Simulation summary

Calculations on Na₂SiMoN₄ (I-4, #82) with r2SCAN yield a Hill shear modulus of 49.22 GPa, a Hill-averaged Young's modulus of 123.8 GPa, an elastic constant C11 of 160.5 GPa, an elastic constant C12 of 32.28 GPa and an elastic constant C13 of 66.16 GPa. With PBEsol+U, we obtain for rhombohedral Gd₆UO₁₂ a net spin moment of 2.21 μB per atom. Calculations on the Cu-In-Sn compound CuInSn (P4/nmm, #129) with r2SCAN yield a D_calc of 7.679 g/cm³ and an average nearest-neighbour interatomic distance of 2.749 Å. Calculations on CoCu2 (P-3m1) with LDA (remark: doubtful: it includes the strain energy of another functional's geometry) yield an E_f of 0.13 eV atom⁻¹. Calculations on Li₆PO₅I (F-43m, #216) with r2SCAN0 yield a computed E_gap of 8.10 eV. With MACE-MPA-0 (machine-learned potential), we obtain for β-Cr2N (P-31m) an elastic constant C44 of 146.6 GPa, a Voigt-Reuss-Hill Poisson ratio ν_VRH of 0.317, an aggregate compressional wave velocity VP of 7.683 km s⁻¹, a vt (polycrystal) of 3.979 km s⁻¹ and a Debye temperature from elastic wave velocities of 629.6 K. With MACE-MPA-0 (machine-learned potential), we obtain for the iron titanium silicide Fe₄TiSi₃ (P4/mmm, #123) (+2% biaxial strain in the (001) plane, other dimensions held) an elastic strain energy of 15.20 meV per atom and a mean in-plane stress (negative in compression) of 10.46 GPa. With HSE06, we obtain for SrRh2O6 (P-31m) (remark: doubtful) an E_f of -1.09 eV atom⁻¹. Calculations on BiSeBr (bismuth selenide bromide) (P3m1, #156) with r2SCAN+rVV10 yield a median of the optical transition energies of 4.172 eV. With r2SCAN, we obtain for Pb₄SbBr₅ (C2/m, #12) a V/N of 37.1 Å^3/atom. With HSE06, we obtain for the Pt-Mg-Ga compound Pt₄MgGa₅ (Cm, #8) (-1% uniaxial strain along [001]) a D(E) averaged from about 0.2 eV below to about 0.2 eV above EF of 0.214 states/eV per atom, an elastic strain energy of 0.761 meV per atom and a uniaxial normal stress (compression negative) of -1.446 GPa. With HSE06, we obtain for the yttrium cobalt aluminum boride Y₂Co₆Al₃B (P-6m2, #187) (-2% uniaxial strain along [0001]) a computed E_gap of 0.00 eV. Calculations on Al₂SiO₅ (Pnnm, #58) (+1.8% shear strain between [100] and [001]) with HSE06 yield a computed E_gap of 6.83 eV. When unstrained Al2SiO5 (andalusite, Pnnm) is measured, the band gap is 9.2 eV (300 K, normal-incidence specular reflectance). With PBEsol, we obtain for FePdS2 (P-6m2) a D(E) averaged from about 0.2 eV below to about 0.2 eV above EF of 0.851 states/eV per atom, a mean magnitude of the group velocity on the Fermi surface of 2.499 10⁵ m/s, a spin polarisation of the electronic states near the Fermi level of -25.13 %, a maximum site-projected spin moment of 1.055 μB, a magnetocrystalline anisotropy energy (positive for an easy axis) of -0.066 meV per atom and a MAE density (easy axis if positive) of -0.717 MJ/m³. Calculations on the Ba-Pb compound Ba₃Pb₄ (Immm, #71) with MACE-MPA-0 (machine-learned potential) yield an E_f of -0.49 eV atom⁻¹. Calculations on the Pd-Sn compound Pd₈Sn₃ (C2/m, #12) with r2SCAN yield an E_f of -0.48 eV atom⁻¹. With HSE06, we obtain for Mn (elemental manganese) (P6₃/mmc, #194) (at 10 GPa, started as P63/mmc) a D(E) averaged from about 0.2 eV below to about 0.2 eV above EF of 0.616 states/eV per atom. With PET-OMat-S (machine-learned potential), we obtain for the titanium platinum nickel silicide Ti₃Pt₂NiSi₃ (P3m1, #156) (-1% uniaxial strain along [11-20]) an elastic strain energy of 0.993 meV per atom and a uniaxial normal stress (compression negative) of -1.955 GPa. With PBEsol, we obtain for the Ti-Mn-Fe-Mo compound Ti₁₀Mn₈FeMo (I4/mmm, #139) (remark: doubtful) a D(E) averaged from about 0.4 eV below to about 0.4 eV above EF of 1.264 states/eV per atom. Calculations on the palladium silicide Pd₂Si₃ (P6₃/mmc, #194) with MS0 yield a D(E) averaged from about 0.2 eV below to about 0.2 eV above EF of 0.252 states/eV per atom. Calculations on the Mn-Rh-Ni-In compound MnRhNiIn (Pmmm, #47) with r2SCAN yield a lowest zone-centre optic mode frequency (negative when imaginary) of 111.7 1/cm. With revTPSS, we obtain for the zinc chromium aluminum oxide Zn₂CrAl₃O₈ (R-3m, #166) (remark: doubtful) a harmonic mean of the directional hole effective masses of 4.819 m_0. Calculations on GaBPAs (R3m, #160) with r2SCAN yield a V/N of 16.9 Å^3/atom. With BEEF-vdW, we obtain for the hafnium vanadium carbide HfV₂C₂ (R-3m, #166) a V/N of 11.7 Å^3/atom. Calculations on the tantalum titanium tungsten carbide Ta₃TiW₂C₃ (P3m1, #156) with PBEsol yield a D(E) averaged from about 0.2 eV below to about 0.2 eV above EF of 0.485 states/eV per atom. Calculations on ordered BaCoSi₀.₂₅Ge₀.₇₅ (I4mm, #107) (+1% biaxial strain in the (001) plane) with r2SCAN yield a lattice strain perpendicular to the (001) planes of -0.844 %. With PET-OMat-S (machine-learned potential), we obtain for B₂Al₅As₄P₃ (R3m, #160) an E_f of -0.24 eV atom⁻¹. With B3PW91, we obtain for Zn2Hg2SSe3 (P3m1) (+2.4% biaxial strain in the (0001) plane) a computed E_gap of 1.09 eV. Calculations on Rb3NiO2 (P42/mnm) (spins alternating (001) planes) with MS-B86bl yield a net spin moment of 0.00 μB per atom. Calculations on CdSbO₂F (P2₁/m, #11) with r2SCAN+D3(BJ) yield a V/N of 15.3 Å^3/atom. With HSE06, we obtain for the scandium uranium cobalt germanide Sc₃UCo₆Ge₂ (P3m1, #156) a V/N of 13.8 Å^3/atom. Calculations on the Rh-Cu-Al compound Rh₄CuAl₃ (Pmmm, #47) (at 4.5 GPa) with r2SCAN yield a V/N of 12.8 Å^3/atom.